Simulation summary

| Crystal | System | Theory | Remark | Result |
|---|---|---|---|---|
| homogeneous gas reaction in which ZnCl2 and BH3 swap ligands to yield ZnHCl and BH2Cl | - | collision-limit rate theory on PW6B95-D3(BJ)//ωB97X-D3(BJ) | not checked against measurements; no saddle was found, and the real rate may be far lower | log10 of an upper bound on the rate constant in cm³ molecule⁻¹ s⁻¹ (100 °C, high-pressure limit) -9.9; log10 of an upper bound on the rate constant in cm³ molecule⁻¹ s⁻¹ (200 °C, high-pressure limit) -9.6; log10 of an upper bound on the rate constant in cm³ molecule⁻¹ s⁻¹ (300 °C, high-pressure limit) -9.5; log10 of an upper bound on the rate constant in cm³ molecule⁻¹ s⁻¹ (400 °C, high-pressure limit) -9.4 |
| first transition state in the aqueous oxidation of the Si-Si bond of SiH2(OH)-Si(OH)3 (a cluster model of silicon) by H2O2 | 3 further explicit waters, etchant at 1 mol/L, multistep oxidation; at this point: Si-O forms and 2 H transfers | B3LYP-D4/C-PCM | - | Si-Si distance (bond to the leaving group) 2.358 Å; magnitude of the imaginary frequency 518 cm-1; Si-O distance (forming bond) 1.987 Å; angle between the forming bond and the bond to the leaving group 92 degrees |